DFT results

Si on C's site near the interface of nitrided SiO2 on the polar faces of 4H-SiC, 3.8 Å into the 4H-SiC from interface 1, the Si face, (0001), of 4H-SiC against nitrided SiO2, at a site bonded to 4 Si / DFT-r2SCAN (remark: one site in one model; shallow levels aren't counted) / favoured charge state with the Fermi energy at the 4H-SiC VBM 1 e / stable charge state for E<sub>F</sub> at the 4H-SiC conduction band minimum 0.00 e